- low quartz (O2Si), point defect Au_Si, charge 0, spin 1/2, about C1 symmetry, nucleus: Si with 4 O at 1.60 to 1.65 Å, 4.81 Å from the atom with the most spin: HSE06 (remark: the isotropic part lacks core polarization) smallest-magnitude principal value of the ²⁹Si hyperfine tensor 13.9 MHz, ²⁹Si hyperfine parameter A_2 (principal values ordered by magnitude) 15.0 MHz, largest-magnitude principal value of the ²⁹Si hyperfine tensor 15.1 MHz